DFT results

DFT (PBEsol) predicts that orthorhombic K2Ba2Fe3Ru5As4P4 (Cmm2) has a shear modulus of 37 GPa and a Young's modulus of 93 GPa.
DFT (r2SCAN) predicts that tetragonal Ca2YFe6As6 (I4/mmm) has a shear modulus of 24 GPa and a Young's modulus of 66 GPa.